First-principles data

At the PBEsol ΔSCF on r2SCAN+rVV10 geometries level, a C atom (in C12H10Mo; bonded to H, 2 C and Mo, and to Ru of the surface) of reacted Mo(C6H6)2 (split into C12H10Mo (on Ru) and 2 × H (on Ru)) on adsorbate-free Ru(0001) (coverage 0.99 × 10¹⁴ cm⁻²) (remark: not checked against measurements; other products may be lower) shows a core-level C 1s binding-energy shift (relative to C bonded to H, 2 C and Mo in gaseous Mo(C6H6)2, after adding the adsorbate-free surface's work function) of -0.63 eV.
At the transition-state theory with Eckart tunneling on ωB97M-V//ωB97X-D3(BJ) level, the gas-phase insertion pathway from MoF6 + SiCl2 to Mo(SiCl2F)F5 (remark: this method missed its lab check on rates; may be far slower at low pressure) shows a log10 of the high-pressure-limit rate constant (cm³ molecule⁻¹ s⁻¹) at 100 °C of -19.5, a log10 of the high-pressure-limit rate constant (cm³ molecule⁻¹ s⁻¹) at 200 °C of -18.4, a log10 of the high-pressure-limit rate constant (cm³ molecule⁻¹ s⁻¹) at 300 °C of -17.6 and a log10 of the high-pressure-limit rate constant (cm³ molecule⁻¹ s⁻¹) at 400 °C of -17.1.
At the r2SCAN+rVV10 level, the reaction SiH3(g) + Cl* → SiH3Cl(g) (abstraction by a radical) at a surface Si atom that is rebonded to a step on Cl-covered Si(001)-2×1 with rebonded SB steps (4.73 nm² cell) (remark: not checked against measurements) shows a net reaction energy including product desorption, from separated reactants to separated products of -0.49 eV, an E_rxn with the gaseous product still adsorbed, relative to the separated reactants of -0.86 eV and a desorption energy of the volatile product of 0.37 eV.
At the DFT-r2SCAN level, the 12 O atoms (those within 4 Å of the defect) at an O vacancy holding one H (charge +1; as H on metal; the missing O was bonded to 4 Zn; nearest metals Zn at 1.7 Å, Zn at 2.0 Å, Zn at 2.4 Å, Zn at 2.6 Å and Zn at 3.4 Å) in amorphous indium zinc oxide with an atomic In:Zn ratio of 1:3 (remark: not checked against measurements; a learned potential made the glass; includes a lasting rearrangement of the glass; without the cell's charged background, about 0.2 eV higher per unit of positive charge) shows an initial-state ⟨E_B(defect) − E_B(no defect)⟩ for the O 1s level of the same atoms of 0.09 eV.